First-principles data

Formula & Space group & Case & Theory & Remark & E$_f$ [eV] \\
\hline
tetragonal Ni$_5$AgSe$_8$ & I$\bar{4}$m2 & Ag$_\text{Ni}^{0}$ (6-fold site), 28-atom simulation cell, with respect to the elemental phases & LDA & doubtful: it includes the strain energy of another functional's geometry & 0.99 \\
Ca2Au3InAl4 & P-4m2 & neutral In-on-Au antisite (5-fold site), 30-atom cell, from the pure elements & optB88-vdW & doubtful: it includes the strain energy of another functional's geometry & 1.66 \\
Sn7Ge9 & P1 & neutral Sn vacancy (site 6 of 7), 32-atom cell, Sn-rich & r2SCAN & - & 1.81 \\
tetragonal Al$_4$AuPt$_3$La$_2$ & P$\bar{4}$m2 & La$_\text{i}^{0}$, 40-atom simulation cell, with respect to the elemental phases & PET-OMat-S (machine-learned potential) & - & 1.81 \\
tetragonal CdPd$_5$P & P4/mmm & N$_\text{i}^{0}$, 28-atom simulation cell, with respect to the elemental phases & PBEsol & - & 2.29 \\
monoclinic Ti$_2$WSiC$_4$ & Pm & Vac$_\text{W}^{0}$ (site 2 of 2), 32-atom simulation cell, with respect to the elemental phases & AM05 & doubtful: it includes the strain energy of another functional's geometry & 3.67 \\
trigonal NbTa$_5$C$_6$ & P$\bar{3}$m1 & Vac$_\text{C}^{0}$ (site 2 of 3), 48-atom simulation cell, with respect to the elemental phases & r2SCAN+SOC & doubtful: it includes the strain energy of another functional's geometry & 0.80 \\
trigonal Al$_2$NbTi$_5$C$_4$ & P3m1 & Al$_\text{Ti}^{0}$ (site 3 of 5), 48-atom simulation cell, with respect to the elemental phases & PBEsol & - & 1.81 \\